First-principles data

According to DFT (PBEsol), F at the fcc Rh Σ5 (210)[001] symmetric tilt GB (one solute atom per 0.81 nm²) (remark: the same calculation in r2SCAN missed its lab check) has an impurity segregation energy from substitutional solution in bulk rhodium, energetically most favourable site (negative if bound) of -1.39 eV.

At the DFT (r2SCAN) level, Ti at the Rh/TiN coincidence phase boundary with (111) planes facing each other and N-terminated TiN (substituting on the most compressed Rh site, one solute atom per 1.00 nm², matched at 16:13 surface cells, rotated by 13.9°, TiN strained by -0.4% and -0.4%) (remark: not checked against measurements; an idealized interface, with no sites tried inside the TiN) shows an energy of the segregated solute minus that of the solute on a substitutional site in bulk Rh of -0.88 eV.

According to DFT (r2SCAN), P at the Rh(111)/β-Si3N4(0001) coincidence interface (one solute atom per 1.56 nm², matched at 25:3 surface cells, rotated by 30°, Si3N4 strained by 2% and 2%) (remark: not checked against measurements; an idealized interface, with no sites tried inside the Si3N4) has an impurity segregation energy from substitutional solution in bulk rhodium, energetically most favourable site (negative if bound) of -1.88 eV.